| Formula | Space group | System | Functional | Result |
|---|---|---|---|---|
| rhombohedral CuGeAsS | R3m | - | r2SCAN meta-GGA | density 5.04 g/cm³; energy above competing phases -18 meV/atom; cohesive energy 3.66 eV/atom |
| tetragonal MgNiO2 | P4/mmm | (110) surface plane | r2SCAN+U | ionization energy 5.09 eV |
| titanium aluminum carbide 312 MAX phase | - | isolated Cl impurity | r2SCAN meta-GGA | heat of solution of Cl on C's site -0.48 eV; heat of solution of Cl on C's site at saturation 2.34 eV; change of volume by one atom of Cl on C's site 7.9 Å³ |
| Nb3Sb5O15 | Pnc2 | - | r2SCAN+rVV10 | density 5.64 g/cm³; energy above competing phases 59 meV/atom; cohesive energy 5.44 eV/atom |